Calculated properties

Sc₁₀Sn₃Sb₃ [P6̄2m, no. 189], neutral Sb vacancy (V_Sb), pure-element reservoirs, 32-atom supercell
functional: GGA-PBEsol
energy of formation: 4.08 eV

ordered Si₀.₅Ge₀.₁₂₅Sn₀.₃₇₅ [R3, no. 146], neutral Sn-on-Ge antisite (Sn_Ge), pure-element reservoirs, 32-atom supercell
functional: PET-OMat-S (machine-learned potential)
energy of formation: -0.07 eV

Sc₄InN₃ [P6₃/mmc, no. 194], neutral Sc-on-In antisite (Sc_In), pure-element reservoirs, 48-atom supercell
functional: r2SCAN+SOC
remark: doubtful: it includes the strain energy of another functional's geometry
energy of formation: 1.69 eV

RhPt₂ [I4/mmm, no. 139], neutral Rh vacancy (V_Rh), 27-atom supercell, Pt-rich conditions
functional: GGA-PBEsol
energy of formation: 0.94 eV

LaZn4 [Cmcm], neutral Zn vacancy (site 1 of 3), 30-atom cell, Zn-rich
functional: r²SCAN
energy of formation: 1.38 eV

In₃P₂Sb [P3m1, no. 156], neutral P-on-Sb antisite (P_Sb) (site 1 of 2), pure-element reservoirs, 48-atom supercell
functional: r²SCAN
energy of formation: -0.48 eV

Ta₅WC₆ [C2/m, no. 12], neutral Ta vacancy (V_Ta) (site 3 of 3), pure-element reservoirs, 36-atom supercell
functional: BLYP
remark: doubtful: it includes the strain energy of another functional's geometry
energy of formation: 1.92 eV

MgZnO2 [P63mc], neutral Cu interstitial, 32-atom cell, from the pure elements
functional: GGA-PBEsol
energy of formation: 3.84 eV

RuCuAl₆ [P2/m, no. 10], neutral Cu-on-Ru antisite (Cu_Ru), pure-element reservoirs, 32-atom supercell
functional: r²SCAN
energy of formation: 0.89 eV

α-BaZrP₂O₈ [C2/m, no. 12], neutral native O interstitial (Oᵢ), pure-element reservoirs, 36-atom supercell
functional: r2SCAN+D3(BJ)-ATM
energy of formation: 1.73 eV

Sr2PtNi3Sb4 [P-4m2], neutral Pt-on-Sb antisite (site 2 of 3), 30-atom cell, from the pure elements
functional: r²SCAN
energy of formation: 0.34 eV

Ca₂AgO₆I [R3, no. 146], neutral native I interstitial (Iᵢ), pure-element reservoirs, 30-atom supercell
functional: GGA-PBEsol
energy of formation: 2.02 eV

Ga3Al4As7 [Cm], neutral As vacancy (site 6 of 7), 28-atom cell, from the pure elements
functional: SCAN+rVV10
remark: doubtful: it includes the strain energy of another functional's geometry
energy of formation: 4.12 eV

IrRhNiAl₃ [P3m1, no. 156], neutral Ir vacancy (V_Ir), pure-element reservoirs, 36-atom supercell
functional: DFT-LDA
remark: doubtful: it includes the strain energy of another functional's geometry
energy of formation: 1.70 eV

In7GaAs5Sb3 [R3m], neutral Ga-on-In antisite (site 1 of 7), 48-atom cell, from the pure elements
functional: SG4
remark: doubtful: it includes the strain energy of another functional's geometry
energy of formation: 0.05 eV

BaNbAs [P4/nmm, no. 129], neutral O interstitial (Oᵢ), pure-element reservoirs, 24-atom supercell
functional: MACE-MPA-0 (machine-learned potential)
energy of formation: -3.94 eV

In₃As₂Sb [P3̄m1, no. 164], neutral native Sb interstitial (Sbᵢ), pure-element reservoirs, 24-atom supercell
functional: PBEsol+D3(BJ)
remark: doubtful: it includes the strain energy of another functional's geometry
energy of formation: 0.89 eV

ZrSnS₂Se₂ [Cm, no. 8], neutral S-on-Sn antisite (S_Sn), pure-element reservoirs, 24-atom supercell
functional: PET-OMAD-S (machine-learned potential)
energy of formation: 2.11 eV

Sc₃P₂Bi [P6₃/mmc, no. 194], neutral Sc vacancy (V_Sc) (3-fold site), pure-element reservoirs, 36-atom supercell
functional: DFT-LDA
remark: doubtful: it includes the strain energy of another functional's geometry
energy of formation: 3.88 eV

LaHfCo₁₀ [Pmmm, no. 47], neutral Co vacancy (V_Co) (site 3 of 5), pure-element reservoirs, 24-atom supercell
functional: GGA-PBEsol
energy of formation: 1.17 eV

Fr₂NaTlCl₆ [Fm3̄m, no. 225], neutral Na-on-Tl antisite (Na_Tl), pure-element reservoirs, 40-atom supercell
functional: r2SCAN-L
remark: doubtful: it includes the strain energy of another functional's geometry
energy of formation: 1.46 eV

Hf₈CN₇ [P2/m, no. 10], neutral N vacancy (V_N) (site 1 of 5), pure-element reservoirs, 32-atom supercell
functional: r²SCAN
remark: doubtful
energy of formation: 3.47 eV

BaSr2O [Fd-3m], neutral Sr vacancy, 32-atom cell, from the pure elements
functional: r2SCAN+rVV10
remark: doubtful
energy of formation: 0.20 eV

CaZn₂AlSi [I4̄m2, no. 119], neutral Zn-on-Al antisite (Zn_Al), pure-element reservoirs, 25-atom supercell
functional: MS-B86bl
remark: doubtful: it includes the strain energy of another functional's geometry
energy of formation: 0.05 eV